DFT results

crystal & symmetry & case & method & remark & electron affinity χ [eV] & experiment \\
\hline
Ba2CoF6 & I4/mmm & (102) surface, ending in half a plane of F over Ba, from the bulk band edges & r²SCAN+U & - & 2.3 & - \\
PtCoAgO$_{4}$ & No. 74 & (110) surface, half a layer of Ag termination above O, from the bulk band edges & r²SCAN+U & - & 4.1 & - \\
V2O5 & Pnma & (001) surface, ending in V over 2 O (out of VO2), O, V (out of VO2) and 2 O, from the bulk band edges & r²SCAN+rVV10 & - & 5.5 & V2O5 (Pmmn): electron affinity 6.46 eV \\
InLaPO & No. 166 & (0001) surface, O termination above La, from the bulk band edges & r²SCAN & - & 1.6 & - \\
W2Se3S & P-6m2 & (0001) surface, ending in Se over W, Se, Se, W, Se and Se, from the bulk band edges & r²SCAN+rVV10 & - & 4.5 & - \\
MgWO4 & P2/c & (001) surface, ending in O over O, from the bulk band edges & r²SCAN & - & 4.5 & - \\
Heusler TiRu$_{2}$Si & - & (110) surface, TiRu2Si termination above TiRu2Si, from the bulk band edges & HSE & - & 3.3 & - \\
IrY$_{2}$O$_{6}$ & No. 14 & (011) surface, O termination above Y, O and O, from the bulk band edges & HSE & - & 4.3 & - \\
SrZrSe3 & Pnma & (001) surface, ending in Se over Sr, from the bulk band edges & HSE & - & 4.3 & - \\
P$_{2}$S$_{7}$ & No. 14 & (110) surface, S (out of PS) termination above S, S, P (out of PS) and S, from the bulk band edges & r²SCAN+rVV10 & - & 4.3 & - \\
Y$_{5}$La$_{11}$O$_{24}$ & No. 5 & (001) surface, LaO$_{2}$ termination above Y$_{2}$O$_{2}$, LaO$_{2}$ and LaO$_{2}$, from the bulk band edges & HSE & - & 0.8 & - \\
SrSe$_{2}$F$_{10}$ & No. 15 & (111) surface, F termination above half a layer of F, F (out of SeF$_{2}$), half a layer of F, half a layer of F, SeF (out of SeF$_{2}$), half a layer of F, Se and Sr, from the bulk band edges & HSE & - & 3.7 & - \\
AlPSe$_{3}$S & No. 1 & (001) surface, half a layer of P termination above SeS, from the bulk band edges & r²SCAN+rVV10 & - & 4.6 & - \\
AgInAl4Te8 & C2 & (001) surface, ending in half a plane of Te over Te and AgAl, from the bulk band edges & r²SCAN+rVV10 & - & 5.0 & - \\
dolomite-type MgSnB$_{2}$O$_{6}$ & - & (10$\bar{1}$4) surface, 2 O termination above MgSnB$_{2}$O$_{2}$, from the bulk band edges & HSE & - & 3.2 & - \\
NaSm3SiS7 & P63 & (10-10) surface, ending in S over S and Sm, from the bulk band edges & HSE & 4f levels left out & 3.6 & - \\
Sn$_{2}$Ca$_{2}$S$_{5}$ & No. 36 & (100) surface, Sn2Ca2S5 termination above Sn2Ca2S5, from the bulk band edges & r²SCAN+rVV10 & - & 4.0 & - \\
NbBa$_{2}$Li$_{3}$N$_{4}$ & No. 15 & (100) surface, Li termination above Ba, from the bulk band edges & HSE & - & -0.4 & - \\
InAlCl4 & Pnma & (100) surface, ending in Cl over AlCl2 and In, from the bulk band edges & r²SCAN+rVV10 & - & 3.0 & - \\
BaCoSe$_{2}$O$_{6}$ & No. 62 & (101) surface, Co termination above O, 2 O and Se, from the bulk band edges & HSE & - & 2.3 & - \\
SnGeO$_{3}$ & No. 14 & (110) surface, Sn termination above 2 O, from the bulk band edges & HSE & - & 2.5 & - \\
SrC$_{2}$O$_{2}$N$_{2}$ & No. 161 & (11$\bar{2}$0) surface, O termination above O and Sr, from the bulk band edges & HSE & - & 0.8 & - \\
AlInSb$_{2}$ & No. 160 & (11$\bar{2}$0) surface, AlInSb2 termination above AlInSb2, from the bulk band edges & HSE & - & 3.7 & - \\
monoclinic caesium hydrogen sulfate & - & (010) surface, outermost layer a half-occupied layer of O, subsurface O, from the bulk band edges & r²SCAN & - & 1.1 & - \\
LiB$_{13}$C$_{2}$ & No. 74 & (011) surface, Li termination above 2 B, from the bulk band edges & r²SCAN & - & 2.8 & - \\
AlMnSi & No. 107 & (101) surface, half a layer of Si termination above Al, from the bulk band edges & HSE & - & 2.7 & - \\
Y2Si2O7 & Pnma & (100) surface, ending in 2 O over Si, from the bulk band edges & HSE & - & 2.1 & - \\
Ga$_{2}$SrO$_{4}$ & No. 40 & (100) surface, SrO termination above GaO, from the bulk band edges & HSE & - & 2.5 & - \\
C$_{22}$H$_{34}$Co$_{2}$N$_{2}$O$_{20}$ & No. 2 & (10$\bar{1}$) surface, CoO$_{2}$ termination above H, from the bulk band edges & r²SCAN+rVV10 & - & 3.5 & - \\
YLuO$_{3}$ & No. 5 & (11$\bar{1}$) surface, O termination above YO, O and 2 Y, from the bulk band edges & HSE & - & 0.3 & - \\
galena (PbS) & - & (210) surface, PbS termination above PbS, from the bulk band edges & r²SCAN+rVV10 & - & 3.8 & PbS (Fm-3m): electron affinity 4.6 eV (300 K) \\
CrPS$_{4}$ & No. 12 & (111) surface, S termination above S and Cr, from the bulk band edges & r²SCAN+rVV10 & - & 4.6 & - \\